Simulation summary

With r2SCAN with HSE06 band edges, we obtain for Sr on Al's site in wurtzite AlN in P63mc (with the pure elements as reservoirs) (remark: not converged with the cell's size; not checked against measurements) a defect formation enthalpy with the Fermi energy at midgap of 4.82 eV and a favoured charge state with the Fermi energy at the middle of the band gap of -1 e.

Calculations on Ta<sub>Si</sub> in 4H-CSi (site 2a, first shell 4 × C at 1.88 Å on average, μ<sub>i</sub> = μ<sub>i</sub>(elemental)) with r2SCAN with HSE06 band edges (remark: not checked against measurements) yield a defect formation enthalpy with the Fermi energy at midgap of 2.28 eV and a favoured charge state with the Fermi energy at the middle of the band gap of 1 e.

With rev-vdW-DF2 with HSE06 band edges, we obtain for Mg<sub>i</sub> in Si (chemical potentials referenced to the elemental phases) (remark: a lower state may be missing; not checked against measurements) a defect formation enthalpy with the Fermi energy at midgap of 1.98 eV and a favoured charge state with the Fermi energy at the middle of the band gap of 2 e.

Calculations on Ru<sub>i</sub> in cassiterite (O<sub>2</sub>Sn) (chemical potentials referenced to the elemental phases) with rev-vdW-DF2 with HSE06 band edges (remark: a lower state may be missing; an unsure finite-size correction; not checked against measurements) yield a defect formation enthalpy with the Fermi energy at midgap of 1.60 eV and a favoured charge state with the Fermi energy at the middle of the band gap of 3 e.

With r2SCAN with HSE06 band edges, we obtain for Co<sub>i</sub> in zinc-blende CdS in F-43m (chemical potentials referenced to the elemental phases) (remark: a lower state may be missing; not checked against measurements) a defect formation enthalpy with the Fermi energy at midgap of 0.93 eV and a favoured charge state with the Fermi energy at the middle of the band gap of 2 e.

Calculations on Br<sub>Se</sub> in monoclinic As<sub>2</sub>Se<sub>3</sub> in P2<sub>1</sub>/c (at the 4e position coordinated by 2 As atoms, mean bond length 2.43 Å, using elemental reservoirs) with rev-vdW-DF2 with HSE06 band edges (remark: not checked against measurements) yield a defect formation enthalpy with the Fermi energy at midgap of 0.31 eV and a favoured charge state with the Fermi energy at the middle of the band gap of 1 e.

With r2SCAN with HSE06 band edges, we obtain for Pd<sub>i</sub> in β-N<sub>4</sub>Si<sub>3</sub> in P6<sub>3</sub>/m (chemical potentials referenced to the elemental phases) (remark: a lower state may be missing; not checked against measurements) a defect formation enthalpy with the Fermi energy at midgap of 2.85 eV and a favoured charge state with the Fermi energy at the middle of the band gap of 0.00 e.

Calculations on B<sub>i</sub> in CuAu-ordered Ga<sub>0.5</sub>Al<sub>0.5</sub>As (ordered compound, μ<sub>i</sub> set to the pure elements) with r2SCAN with HSE06 band edges (remark: a lower state may be missing; not checked against measurements) yield a defect formation enthalpy with the Fermi energy at midgap of 4.06 eV and a favoured charge state with the Fermi energy at the middle of the band gap of 1 e.

With rev-vdW-DF2 with HSE06 band edges, we obtain for C<sub>Y</sub> in rhombohedral FOY in R-3m (chemical potentials referenced to the elemental phases) (remark: not checked against measurements) a defect formation enthalpy with the Fermi energy at midgap of 8.93 eV and a favoured charge state with the Fermi energy at the middle of the band gap of 1 e.

With r2SCAN with HSE06 band edges, we obtain for B<sub>Hf</sub> in monoclinic HfO<sub>2</sub> (chemical potentials referenced to the elemental phases) (remark: not checked against measurements) a defect formation enthalpy with the Fermi energy at midgap of 5.61 eV and a favoured charge state with the Fermi energy at the middle of the band gap of -1 e.

Calculations on Si<sub>F</sub> in cubic CaF<sub>2</sub> (chemical potentials referenced to the elemental phases) with rev-vdW-DF2 with HSE06 band edges (remark: an unsure finite-size correction; not checked against measurements) yield a defect formation enthalpy with the Fermi energy at midgap of 8.61 eV and a favoured charge state with the Fermi energy at the middle of the band gap of 3 e.

Calculations on As<sub>i</sub> in α-OSn in P4/nmm (chemical potentials referenced to the elemental phases) with rev-vdW-DF2 with HSE06 band edges (remark: an unsure finite-size correction; a lower state may be missing; not checked against measurements) yield a defect formation enthalpy with the Fermi energy at midgap of 2.89 eV and a favoured charge state with the Fermi energy at the middle of the band gap of -1 e.

With DFT-HSE06, we obtain for Be<sub>Pb</sub> in orthorhombic O<sub>3</sub>PbZr (4g Wyckoff position, first shell of 4 oxygen atoms at an average distance of 2.50 Å, atoms exchanged with pure elemental reservoirs) (remark: a lower state may be missing; not checked against measurements) a defect formation enthalpy with the Fermi energy at midgap of -2.33 eV, a favoured charge state with the Fermi energy at the middle of the band gap of 0.00 e, a formation energy (charge 0, Fermi level at VBM) of -2.33 eV and a formation energy (charge -2, Fermi level at VBM) of 5.15 eV.

With DFT-HSE06, we obtain for Zn<sub>Al</sub> in Al<sub>7</sub>BN<sub>8</sub> in Cm (chemically ordered alloy, 4b position with a first shell of 4 N at a mean radius of 1.90 Å, each μ fixed at its elemental-phase value) (remark: not checked against measurements) a defect formation enthalpy with the Fermi energy at midgap of 3.11 eV, a favoured charge state with the Fermi energy at the middle of the band gap of -1 e, a formation energy (charge +3, Fermi level at VBM) of 2.09 eV, a formation energy (charge +2, Fermi level at VBM) of 2.11 eV and a formation energy (charge -1, Fermi level at VBM) of 5.63 eV.

Calculations on Ta<sub>i</sub> in AlSb (chemical potentials referenced to the elemental phases) with r2SCAN+rVV10 with HSE06 band edges (remark: a lower state may be missing; not checked against measurements) yield a defect formation enthalpy with the Fermi energy at midgap of 3.31 eV and a favoured charge state with the Fermi energy at the middle of the band gap of 1 e.

Calculations on Pd<sub>i</sub> in alpha-Al<sub>2</sub>O<sub>3</sub> (chemical potentials referenced to the elemental phases) with rev-vdW-DF2 with HSE06 band edges (remark: a lower state may be missing; not checked against measurements) yield a defect formation enthalpy with the Fermi energy at midgap of 9.50 eV and a favoured charge state with the Fermi energy at the middle of the band gap of 0.00 e.

With r2SCAN with HSE06 band edges, we obtain for Ag on Si's site in Si2ON2 in Cmc21 (with the pure elements as reservoirs) (remark: not converged with the cell's size; not checked against measurements) a defect formation enthalpy with the Fermi energy at midgap of 9.09 eV and a favoured charge state with the Fermi energy at the middle of the band gap of -2 e.

With rev-vdW-DF2 with HSE06 band edges, we obtain for interstitial B in B-Ta2O5 in C2/c (with the pure elements as reservoirs) (remark: a lower state may be missing; not checked against measurements) a defect formation enthalpy with the Fermi energy at midgap of -3.21 eV and a favoured charge state with the Fermi energy at the middle of the band gap of 3 e.

With r2SCAN with HSE06 band edges, we obtain for Ru on Ge's site in zinc-blende GeSi in F-43m (with the pure elements as reservoirs) (remark: not checked against measurements) a defect formation enthalpy with the Fermi energy at midgap of 0.74 eV and a favoured charge state with the Fermi energy at the middle of the band gap of 0.00 e.

Calculations on Na<sub>In</sub> in bixbyite In<sub>2</sub>O<sub>3</sub> (Wyckoff 24d, CN = 6 (O), d<sub>avg</sub> = 2.19 Å, μ<sub>i</sub> = μ<sub>i</sub>(elemental phase)) with r2SCAN with HSE06 band edges (remark: not checked against measurements) yield a defect formation enthalpy with the Fermi energy at midgap of 4.25 eV and a favoured charge state with the Fermi energy at the middle of the band gap of 0.00 e.

Calculations on Sc<sub>Zn</sub> in GaInO<sub>4</sub>Zn in R3m (chemical potentials referenced to the elemental phases) with r2SCAN with HSE06 band edges (remark: not checked against measurements) yield a defect formation enthalpy with the Fermi energy at midgap of -5.97 eV and a favoured charge state with the Fermi energy at the middle of the band gap of 1 e.

With DFT-HSE06, we obtain for As<sub>Al</sub> in YAG (Al<sub>5</sub>O<sub>12</sub>Y<sub>3</sub>) in Ia-3d (site 16a, first shell 6 × O at 1.92 Å on average, μ<sub>i</sub> = μ<sub>i</sub>(elemental)) (remark: not checked against measurements) a defect formation enthalpy with the Fermi energy at midgap of 6.19 eV, a favoured charge state with the Fermi energy at the middle of the band gap of 2 e, a formation energy (charge +2, Fermi level at VBM) of -0.11 eV and a formation energy (charge 0, Fermi level at VBM) of 7.12 eV.

Calculations on As<sub>Sb</sub> in orthorhombic Sb<sub>2</sub>Se<sub>3</sub> in Pnma (Wyckoff position 4c, 5-fold coordinated by Se, mean distance 2.84 Å, elemental reservoirs) with DFT-HSE06 (remark: not checked against measurements) yield a defect formation enthalpy with the Fermi energy at midgap of 0.44 eV, a favoured charge state with the Fermi energy at the middle of the band gap of 0.00 e and a formation energy (charge 0, Fermi level at VBM) of 0.44 eV.

Calculations on F<sub>O</sub> in cuprite Cu<sub>2</sub>O (chemical potentials referenced to the elemental phases) with rev-vdW-DF2 with HSE06 band edges (remark: not checked against measurements) yield a defect formation enthalpy with the Fermi energy at midgap of 0.24 eV and a favoured charge state with the Fermi energy at the middle of the band gap of -1 e.

With rev-vdW-DF2 with HSE06 band edges, we obtain for F<sub>i</sub> in FeSi-type RuSi (chemical potentials referenced to the elemental phases) (remark: an unsure finite-size correction; a lower state may be missing; not checked against measurements) a defect formation enthalpy with the Fermi energy at midgap of 1.68 eV and a favoured charge state with the Fermi energy at the middle of the band gap of 1 e.

Calculations on Cr<sub>Zr</sub> in t-O<sub>2</sub>Zr (chemical potentials referenced to the elemental phases) with rev-vdW-DF2 with HSE06 band edges (remark: not checked against measurements) yield a defect formation enthalpy with the Fermi energy at midgap of 5.74 eV and a favoured charge state with the Fermi energy at the middle of the band gap of 0.00 e.

Calculations on Pd<sub>Si</sub> in ordered Ge<sub>0.25</sub>Si<sub>0.75</sub> in P-4m2 (ordered alloy, host site 1c (4 × Si, ⟨d⟩ = 2.36 Å), μ<sub>i</sub> = μ<sub>i</sub>(pure element)) with r2SCAN with HSE06 band edges (remark: not checked against measurements) yield a defect formation enthalpy with the Fermi energy at midgap of 1.11 eV and a favoured charge state with the Fermi energy at the middle of the band gap of 0.00 e.

Calculations on Ir<sub>Ti</sub> in rutile O<sub>2</sub>Ti (chemical potentials referenced to the elemental phases) with rev-vdW-DF2 with HSE06 band edges (remark: not checked against measurements) yield a defect formation enthalpy with the Fermi energy at midgap of 7.50 eV and a favoured charge state with the Fermi energy at the middle of the band gap of 0.00 e.

Calculations on Mg<sub>i</sub> in wurtzite BeO (chemical potentials referenced to the elemental phases) with rev-vdW-DF2 with HSE06 band edges (remark: a lower state may be missing; not checked against measurements) yield a defect formation enthalpy with the Fermi energy at midgap of 6.29 eV and a favoured charge state with the Fermi energy at the middle of the band gap of 2 e.

Calculations on Cr<sub>i</sub> in GaSb (chemical potentials referenced to the elemental phases) with rev-vdW-DF2 with HSE06 band edges (remark: an unsure finite-size correction; a lower state may be missing; not checked against measurements) yield a defect formation enthalpy with the Fermi energy at midgap of 2.15 eV and a favoured charge state with the Fermi energy at the middle of the band gap of 1 e.

Calculations on Cr<sub>i</sub> in Ge (chemical potentials referenced to the elemental phases) with r2SCAN with HSE06 band edges (remark: an unsure finite-size correction; a lower state may be missing; not checked against measurements) yield a defect formation enthalpy with the Fermi energy at midgap of 2.14 eV and a favoured charge state with the Fermi energy at the middle of the band gap of 1 e.

Calculations on interstitial Cu in MgAl2O4 spinel in Fd-3m (with the pure elements as reservoirs) with DFT-HSE06 (remark: a lower state may be missing; not checked against measurements) yield a defect formation enthalpy with the Fermi energy at midgap of 4.48 eV, a favoured charge state with the Fermi energy at the middle of the band gap of 1 e, a formation energy (charge +3, Fermi level at VBM) of -1.75 eV, a formation energy (charge +2, Fermi level at VBM) of -1.48 eV and a formation energy (charge +1, Fermi level at VBM) of 0.89 eV.